Simulation summary

At the r²SCAN level, monoclinic ordered Sc0.75In0.25N [C2/c, no. 15] (-1.5% isotropic strain within the (001) plane) shows a lattice parameter a of 10.95 Å, a b of 6.343 Å, a unit cell dimension c of 5.604 Å, a ρ of 5.516 g/cm^3, a mean nearest-neighbor separation of 2.215 Å and a minimum first-shell distance around N of 2.190 Å.
According to r²SCAN, orthorhombic NbCo6Ti5 intermetallic [Cmmm, no. 65] has an electron spin polarization in an energy window around E_F of 66.94 % and a maximum site-projected spin moment of 1.456 μ_B.